{"formula": "niobium nitride", "sg": "P-6m2", "case": "tin diffusing by the vacancy mechanism, N-site substitutional–vacancy pair, vacancy also on the N site", "xc": "r²SCAN", "tin Bader net charge in the minimum-energy state [e]": -0.62, "magnetic moment of Sn in the lowest-energy state [Bohr magnetons]": 0, "ΔV_rel (ground state) [Å³]": 21.9, "d_min(Sn-Nb) in the lowest-energy configuration [angstrom]": 2.45, "d_min(Sn-N) in the lowest-energy configuration [angstrom]": 3.02}
{"formula": "iridium monosilicide", "sg": "Pnma", "case": "Sn_Ir", "xc": "r²SCAN", "Bader charge on Sn [e]": 0.75, "Sn site moment, m(Sn) [Bohr magnetons]": 0, "relaxation volume ΔV_rel [Å³]": 10.8, "closest Sn-Si contact [angstrom]": 2.63, "closest Sn-Ir contact [angstrom]": 2.69}
{"formula": "titanium silicon carbide", "sg": "P6_3/mmc", "case": "Sn_Si", "xc": "r²SCAN", "Bader charge on Sn [e]": -0.73, "Sn site moment, m(Sn) [Bohr magnetons]": 0, "relaxation volume ΔV_rel [Å³]": 7.8, "closest Sn-Ti contact [angstrom]": 2.76, "closest Sn-Si contact [angstrom]": 3.11}
{"formula": "Sc-Al compound ScAl", "sg": "Pm-3m", "case": "tin diffusing by the vacancy mechanism, initial configuration Sn on Sc site plus V(Sc), ground-state pair has Sn shifted to the Al site", "xc": "r²SCAN", "tin Bader net charge in the minimum-energy state [e]": -1.53, "magnetic moment of Sn in the lowest-energy state [Bohr magnetons]": 0, "ΔV_rel (ground state) [Å³]": -10.7, "d_min(Sn-Sc) in the lowest-energy configuration [angstrom]": 2.91, "d_min(Sn-Al) in the lowest-energy configuration [angstrom]": 2.96}